formula & case & functional & remark & E$_{bind}$ vs. free atom (> 0 if bound) [eV] \\
\hline
one Ru atom adsorbed on the bare (010) surface of α-MoO$_3$ & unreacted with the surface & rev-vdW-DF2 & the same calculation in r2SCAN+rVV10 missed its lab check & 4.20 \\
Ag self-adatom on Ag(111) & unreacted with the surface & DFT (PBEsol) & the same calculation in r2SCAN+rVV10 missed its lab check & 2.34 \\